CuScY (P4/nmm) by GAM -> calculated band gap E$_g$ 0.00 eV
Os$_2$SrO$_6$ (P$\bar{3}$1m), (10$\bar{1}$1) face, 10.2 Å thin film by r2SCAN meta-GGA -> average nearest-neighbour interatomic distance 1.935 angstrom, height difference between the highest and lowest nuclei in the film 9.274 angstrom, shortest nearest-neighbor distance 1.748 angstrom
Y4CuAg3Se8 (P3m1) by HSE06 hybrid DFT -> volume per atom 25.7 A^3/atom
α-ZrSi, (110) face, 8.3 Å thin film by DFT-LDA -> workfunction 4.16 eV
VP$_2$S$_6$ (R3), 2D sheet, 1-layer-thick film by r2SCAN+D3(BJ) -> ΔH$_f$ -0.50 eV atom⁻¹
In$_2$ZnLaMg (I$\bar{4}$m2), V$_\text{In}$[0] center, supercell of 25 atoms by HSE06 hybrid DFT -> electronic density of states near the Fermi level (within about 0.4 eV) 0.382 states/eV per atom
CuMo$_5$Nb$_6$ (Immm), (001) face, 13.5 Å thin film by HSE06 hybrid DFT -> calculated band gap E$_g$ 0.00 eV
HfGeO$_4$ (P4/nbm), (100) face, 10.2 Å thin film by r2SCAN+D3(BJ)-ATM -> ionization energy 7.83 eV
In$_2$ZnS$_2$Se$_2$ (P1), Cl$_\text{S}$ center (site 2 of 2), 1 out of 10 by DFT-LDA (remark: doubtful: it includes the strain energy of another functional's geometry) -> substitutional energy 0.59 eV
In$_4$Ni$_3$ (C2/m) by DFT (PBEsol) -> Debye temperature from elastic wave velocities 259.6 K
CoNi4Cu5 (C2/m), (110) surface, 10.1 Å film by HISS -> calculated band gap E$_g$ 0.00 eV
MoRuCoSi3 (R3m), W substituting for Mo (4-fold site), 1 in 6 by r2SCAN meta-GGA -> substitutional energy 0.33 eV
W6Ag (C2/m) by DFT (PBEsol) -> volume per atom 15.8 A^3/atom
Bi$_6$LaCa (P4/mmm) by r2SCAN meta-GGA (remark: doubtful) -> electronic density of states near the Fermi level (within about 0.4 eV) 0.577 states/eV per atom
Cu$_3$Ta$_2$ (I4/mmm) by r2SCAN meta-GGA -> electronic density of states near the Fermi level (within about 0.4 eV) 0.744 states/eV per atom
InGaSe2 (C2/m), sheet, 2 layers by HSE12 -> E$_{vac}$ − E$_{CBM}$ 3.89 eV
NiKCsCl$_5$ (Imm2) by DFT-LDA -> volume per atom 26.6 A^3/atom
Cu$_4$Ca$_2$Si$_3$P (P4mm), As$_\text{P}$ center, 1 out of 4 by AM05 (remark: doubtful: it includes the strain energy of another functional's geometry) -> substitutional energy 0.42 eV
Ni$_3$PtO$_6$ (R3) by DFT (PBEsol) -> maximum local spin moment 1.258 μ_B
Zr$_2$Mn$_2$CGe$_2$ (I4/mmm), V$_\text{C}$[0] center, supercell of 35 atoms by r2SCAN meta-GGA -> average outward displacement of the defect's nearest neighbors -0.069 angstrom, largest atomic shift in the host crystal 0.076 angstrom
SnSr$_2$Sb$_2$ (P4/mbm), (100) face, 8.2 Å thin film by DFT-LDA (remark: doubtful: it includes the strain energy of another functional's geometry) -> surface energy 0.61 J m⁻²
Ge5Si (C2/m) by PET-OMAD-S (machine-learned potential) -> Debye temperature from elastic wave velocities 342.4 K
Ga$_2$Sc$_6$N (Fm$\bar{3}$m), (111) face, 20.1 Å thin film by SOGGA -> electronic density of states near the Fermi level (within about 0.2 eV) 0.971 states/eV per atom
GaRuMnNb (F$\bar{4}$3m) by PBEsol+DMFT -> calculated band gap E$_g$ 0.00 eV
Pt$_3$TaS$_4$Se$_4$ (P3m1), Te$_\text{S}$ center (site 4 of 4), 1 out of 12 by r2SCAN+D3(BJ) -> substitutional energy 1.15 eV
AlGa$_2$Zr (I$\bar{4}$m2) by MACE-MPA-0 (machine-learned potential) -> compression modulus 97 GPa
PbS2 (Pnnm), (001) surface, 10.9 Å film by WC -> ionization energy 4.23 eV
ordered Sc$_{0.2}$In$_{0.8}$N (I4/m), (100) face, 3.6 Å thin film by HSE06 hybrid DFT (remark: doubtful) -> ionization energy 4.64 eV
AgCaF$_4$ (I4/mcm) by BEEF-vdW -> electronic density of states near the Fermi level (within about 0.4 eV) 0.443 states/eV per atom
Tl3In3Ga2C6 (Pm) by DFT (PBEsol) -> volume per atom 16.8 A^3/atom
Ti3GaAl2 (C2/m) by r2SCAN meta-GGA -> electronic density of states near the Fermi level (within about 0.2 eV) 0.740 states/eV per atom
NiSO$_4$ (Cmcm), Ni$_\text{S}$[0] center, pure-element reservoirs, 36-atom supercell by N12 (remark: not the ground state; doubtful: it includes the strain energy of another functional's geometry) -> E$_f$ 6.32 eV